[r2SCAN] Si₈C₂Sn₅Ge in I4̄2m (remark: doubtful: the cell and its end members may not have kept one structure): energy of mixing from Si4CGe3 and Si4CSn3 in the P-4m2 structure = 14.21 meV/atom